With DFT-PBEsol, we obtain for UNi2P2(100) [No. 139] (5.6 Å film) (remark: doubtful) a total magnetic moment per atom of 0.3 Bohr magnetons per atom. With TPSS, we obtain for Pt2CoNi4Al7 [No. 6] a total magnetic moment per atom of 0.0 Bohr magnetons per atom. With DFT-HSE06, we obtain for Fe3Pt4Ni2(100) [No. 12] (7.8 Å film) a total magnetic moment per atom of 1.5 Bohr magnetons per atom. Calculations on FeCoSi(010) [No. 62] (3.7 Å film) with DFT-HSE06 yield a total magnetic moment per atom of 1.6 Bohr magnetons per atom. Calculations on the (110) surface of Fe4CoPd2Ni [P4mm] (9.4 Å film) with DFT-PBEsol yield a total magnetic moment per atom of 1.8 Bohr magnetons per atom. Calculations on the (10-10) surface of NaTl2CrCl6 [P-3m1] (11.9 Å film) with TASK yield a total magnetic moment per atom of 0.3 Bohr magnetons per atom. With DFT-PBEsol, we obtain for Hf2TiCrC4(010) [No. 12] (7.8 Å film) a total magnetic moment per atom of 0.0 Bohr magnetons per atom. Calculations on Ru2CoAg(11-20) [No. 156] (8.1 Å film) with AM05 yield a total magnetic moment per atom of 0.4 Bohr magnetons per atom. Calculations on Ti2Ag3 [I4/mmm] with DFT-r2SCAN yield a total magnetic moment per atom of 0.4 Bohr magnetons per atom. With DFT-PBEsol, we obtain for a (10-11) slab of Gadox (Gd2O2S) (11.8 Å film) a total magnetic moment per atom of 2.8 Bohr magnetons per atom. With AM05, we obtain for Cr3Al4(100) [No. 139] (6.0 Å film) (remark: doubtful: the cells may be in different spin or electronic states, so their differences needn't come from the stated change) a total magnetic moment per atom of 0.4 Bohr magnetons per atom. With r2SCAN+rVV10, we obtain for YNiO3(100) [No. 62] (11.0 Å film) a total magnetic moment per atom of 0.2 Bohr magnetons per atom. With HISS, we obtain for a (110) film of WIr3Co2 (about 8 Å thick (on the ordered crystal's own axes)) (remark: doubtful: the run may have ended in a false, metastable or unconverged electronic or spin state) a total magnetic moment per atom of 0.8 Bohr magnetons per atom. Calculations on an isolated sheet of 2H-VSe2 [No. 194] (1 layer) with HSE06+D3(BJ) yield a total magnetic moment per atom of 0.3 Bohr magnetons per atom. Calculations on Co4Ni3(100) [No. 71] (4.9 Å film) with r2SCAN+rVV10 yield a total magnetic moment per atom of 1.4 Bohr magnetons per atom. With DFT-HSE06, we obtain for CsRbNp2Cu2S6 [No. 38] a total magnetic moment per atom of 0.5 Bohr magnetons per atom. With DFT-PBEsol, we obtain for a (110) surface slab of TiRh2Al3 (about 8 Å thick (on the ordered crystal's own axes), with Co for the outermost Al) a total magnetic moment per atom of 0.2 Bohr magnetons per atom. Calculations on a (010) surface slab of Ti3V2C5 (about 8 Å thick, with Cr for the outermost Ti) with DFT-PBEsol yield a total magnetic moment per atom of 0.0 Bohr magnetons per atom. Calculations on ScFe4As2 [No. 136] with DFT (LDA) yield a total magnetic moment per atom of 0.8 Bohr magnetons per atom. Calculations on Tl2MnSiSe4(100) [No. 121] (4.0 Å film) with DFT-PBEsol (remark: not the ground state) yield a total magnetic moment per atom of 0.6 Bohr magnetons per atom. Calculations on Fe4PdPt4 [No. 139] with DFT-HSE06 yield a total magnetic moment per atom of 1.8 Bohr magnetons per atom. Calculations on Fe4RuCo4Ni [Pm] with TM (remark: doubtful) yield a total magnetic moment per atom of 1.9 Bohr magnetons per atom. Calculations on LiTiFePt(110) [No. 216] (4.2 Å film) with DFT-PBEsol (remark: doubtful) yield a total magnetic moment per atom of 0.3 Bohr magnetons per atom. With TASK, we obtain for BaRuO4 [I41/a] (remark: not the ground state) a total magnetic moment per atom of 0.3 Bohr magnetons per atom. With DFT-HSE06, we obtain for a (001) surface slab of Co5Ni2 (about 11 Å thick ({210} on the underlying cubic axes)) (remark: doubtful: the run may have ended in a false, metastable or unconverged electronic or spin state) a total magnetic moment per atom of 1.6 Bohr magnetons per atom. With HISS, we obtain for CsScMnBr6 [No. 149] a total magnetic moment per atom of 0.6 Bohr magnetons per atom. Calculations on BaLu2NiO5 [Immm] with DFT-PBEsol yield a total magnetic moment per atom of 0.1 Bohr magnetons per atom. With BLYP, we obtain for the (110) surface of FePd2Au [P4/mmm] (7.8 Å film) a total magnetic moment per atom of 0.9 Bohr magnetons per atom. Calculations on NaVF4(001) [No. 14] (11.0 Å film) with DFT-r2SCAN yield a total magnetic moment per atom of 0.3 Bohr magnetons per atom. With DFT-HSE06, we obtain for NaLi2CrO4(100) [No. 121] (7.5 Å film) a total magnetic moment per atom of 0.1 Bohr magnetons per atom. Calculations on Co6BGe2 [P-62m] with PBEsol+SOC yield a total magnetic moment per atom of 0.6 Bohr magnetons per atom. Calculations on FeCo3Pt(010) [No. 11] (7.2 Å film) with DFT-PBEsol yield a total magnetic moment per atom of 1.7 Bohr magnetons per atom.